{"compound": "fluorine-passivated Si(100)-2×1 surface with one fluorine atom on each dimer atom", "system": "etch step (*Ge)(*Si)SiF2 + F2(g) → (*Ge)SiF3 + *SiF (F2 breaking the Si-Si back bond; once the site has reacted with 1 F2; Ge in place of one of the site's Si neighbours), simulation box with 1.18 nm² in-plane area", "method": "r2SCAN+rVV10", "change in the cell's outward dipole (after the step, with any gaseous product gone, from the surface before the step) [e Å]": -0.04}